Formula & Space group & Theory & Result \\
\hline
monoclinic Ga$_3$BNAs$_3$ & Cm, monoclinic & DFT-HSE06 & density of states within about 0.2 eV of the Fermi energy 0.027 states/eV per atom \\
orthorhombic Sc$_2$Si$_3$ & Imm2, orthorhombic & DFT-PBEsol & density of states within about 0.2 eV of the Fermi energy 0.435 states/eV per atom; Drude plasma energy ħω_p averaged over directions 3.306 eV; directionally averaged resistivity–mean free path product 20.35 10⁻¹⁶ Ω m² \\
tetragonal Ga$_2$AgY$_3$ & P4/mmm, tetragonal & DFT-r2SCAN & density of states within about 0.2 eV of the Fermi energy 0.613 states/eV per atom \\
SrSbAs & P3m1 & DFT-r2SCAN & density of states within about 0.2 eV of the Fermi energy 0.198 states/eV per atom; Drude plasma energy ħω_p averaged over directions 2.829 eV; Drude ħω_p (ab-plane component) 3.397 eV; directionally averaged resistivity–mean free path product 52.85 10⁻¹⁶ Ω m²; basal-plane resistivity scaling figure of merit (ρ$_{0λ}$) 37.48 10⁻¹⁶ Ω m² \\